formula & space group & method & largest atomic spin magnetic moment [μ_B] \\
\hline
KYMnO4 & Pbcm, no. 57 & r2SCAN & 2.760 \\